Calculated properties

[HSE06 hybrid DFT] 4H-SiC, vacancy–chlorine complex (V_Si–Cl_C), 4H polytype, charge +2, spin 3/2, on the hexagonal site of Si and the quasi-cubic site of C, about Cs symmetry, nucleus: C with 4 Si at 1.88 to 1.89 Å, 2.91 Å from the atom with the most spin, mean of 4 alike (remark: a state with opposed spins is lower; the ground state is unsure): ¹³C hyperfine tensor eigenvalue with the smallest absolute value = 4.50 MHz, ¹³C hyperfine principal value A2 (intermediate in magnitude) = 4.58 MHz, largest-magnitude principal component of the carbon-13 HFC tensor = 9.47 MHz, core spin-polarisation contribution to the ¹³C Fermi contact term = -1.58 MHz